Computed values

crystal & case & functional & remark & log10 kf(200 °C) in s⁻¹ & log10 kf(300 °C) in s⁻¹ & log10 kf(400 °C) in s⁻¹ \\
\hline
elementary step BH2N(C(CH3)(NCH3))(CH3)* → BH2* + Me-amd* on the (111) surface of rhodium & Me-amd: N,N'-dimethylacetamidinate & harmonic transition-state theory on RPBE//rev-vdW-DF2 & a lower, chelated state may have been missed & 5.4 & 6.8 & 7.9 \\
reaction Ir(hfac)(CO)2* → Ir(CO)2* + hfac* on Ir(111) precovered with 4.3 C2H5 per nm² & 1.61 nm² cell, hfac: hexafluoroacetylacetonate & harmonic transition-state theory on r2SCAN+rVV10//rev-vdW-DF2 & the same calculation in rev-vdW-DF2 missed its lab check on clean surfaces' barriers; the barrier may be too high, as the path starts above the reactants' lowest state; may be too fast, as any rise to the separated fragments isn't counted & -8.0 & -4.5 & -2.0 \\